DFT results

tetragonal CrMg3N4 (I-42m), substitutional Li on the Mg site
functional: the study of a defect (r²SCAN+rVV10, against HSE06's band edges, with one trapped carrier's self-interaction removed)
defect formation energy E_f (E_F at midgap, most favorable chemical potentials): 1.37 eV
acceptor-related emission peak energy: 1.59 eV

1T-CrTe2, scheme: MBD-FI, parts: layers
functional: HSE06 without dispersion (on r²SCAN+rVV10's structures)
HSE06 interlayer binding energy without van der Waals correction: 4.0 meV Å⁻²

Li6TlPb8Cl24 (C2)
functional: HSEsol
atomic volume: 27.3 Å3/atom

tetragonal AlW4 (I4/m)
functional: revTPSS
atomic volume: 15.4 Å3/atom

(111)-oriented tetragonal TcTi2Si2 surface (P4/mbm)
functional: DFT (r2SCAN)
specific surface energy: 2.14 J/m2

rhombohedral Ta12Au2N11 (R-3m)
functional: DFT (r2SCAN)
surface energy of the most stable facet and termination in the N-rich limit: 0.74 J/m2
work function of the most stable termination of the lowest-energy surface in the N-rich limit: 4.70 eV

trigonal Tl2Zr2C (P-3m1)
functional: DFT (r2SCAN)
calculated band gap E_g: 0.00 eV

orthorhombic CrAsO4 (Cmcm)
functional: DFT (r2SCAN)
maximum local magnetic moment: 2.38 μ_B
μ_0M_s: 0.00 T
ferromagnetic stabilization energy relative to the lowest competing magnetic order: -12 meV per magnetic atom

Sc6Mg6ReAu11Sn12 (Pm)
functional: DFT (r2SCAN)
G: 35 GPa
elastic modulus: 94 GPa

(21-30)-oriented hexagonal Sn4AgPd3 surface (P6_3/mmc)
functional: DFT (r2SCAN)
specific surface energy: 0.99 J/m2

triclinic CoCu16Ca7O32 (P1)
functional: r²SCAN+U
atomic volume: 10.8 Å3/atom

tetragonal Ta2NaSb (P4/nmm)
functional: r²SCAN+rVV10
crystallographic density D_x: 9.24 g/cm3
ΔE vs. competing phases: 117 meV atom⁻¹
cohesive energy E_c: 5.35 eV atom⁻¹
DOS(E_F): 0.48 per eV per atom